HfZrVTe6 (space group #8)
functional: MACE-MPA-0 (machine-learned potential)
remark: doubtful: it includes the strain energy of another functional's geometry
enthalpy of mixing ΔH_mix from the C2/m end members Zr2VTe6 and Hf2VTe6: 1.019 meV per atom